We ran r²SCAN on SnSi2 [Imm2] and found that its atomic volume is 24.6 Å³ per atom.
We ran GGA-PBEsol on ZrTa6C7 [R-3m] (+0.75% biaxial strain in the (0001) plane) and found that its atomic volume is 11.3 Å³ per atom.